Calculated properties

With PBEsol+SOC, we obtain for ZrK2F6 (P-62m) (remark: doubtful) an orientationally averaged effective hole mass (harmonic average) of 7.692 m0.
With DFT (r2SCAN), we obtain for Al2ZnO4 spinel (Fd-3m) (+3.6% (111) biaxial strain) an orientationally averaged effective hole mass (harmonic average) of 0.885 m0, a strain energy of 32.65 meV per atom and a ⟨σ_∥⟩ (tension positive) of 14.83 GPa.